Calculations on H2 adsorbed on Mo(110) precovered with 2.3 (EtCp) per nm² (1.75 nm² cell) with optB88-vdW//rev-vdW-DF2 (remark: the same calculation in rev-vdW-DF2 missed its lab check on clean surfaces; an adsorbed state may be short-lived; it may split as it lands; the clean surface's cell may differ in width) yield an E_ads − E_ads(clean surface), positive if weaker of 0.25 eV.
With r2SCAN+rVV10//rev-vdW-DF2, we obtain for NH₃ on the Ir(111) surface at a hexafluoroacetylacetonate precoverage of 1.9 nm⁻² (1.61 nm² cell, hfac: hexafluoroacetylacetonate) (remark: the same calculation in rev-vdW-DF2 missed its lab check on clean surfaces; the clean surface's cell may differ in width) an E_ads − E_ads(clean surface), positive if weaker of -0.24 eV.